DFT results

When the (F_i–Nb_Zr) defect complex in baddeleyite (zirconia) (charge +1, spin 1/2, about C1 symmetry, nucleus: Zr with 7 O at 2.05 to 2.28 Å, 3.03 Å from the atom with the most spin) is calculated with hybrid DFT (HSE06) (remark: a lower, rearranged state exists; the isotropic part lacks core polarization), the axial hyperfine parameter b of ⁹¹Zr (defined by A∥ = a + 2b) is 0.19 MHz.

We ran PBEsol on HSE06 geometries on the (Si_Hf–N_O) defect complex in ordered Hf0.5Zr0.5O2 in #7 (polar orthorhombic phase, Hf and Zr in alternate (001) planes, charge 0, spin 1/2, on the O site with 2 Hf and 1 Zr at a mean 2.11 Å, about C1 symmetry, nucleus: Zr with 6 O at 2.11 to 2.31 Å and 1 N at 2.32 Å, 2.32 Å from the atom with the most spin) (remark: this charge is never the stable one; the isotropic part lacks core polarization) and found that its axial hyperfine parameter b of ⁹¹Zr (defined by A∥ = a + 2b) is 0.32 MHz.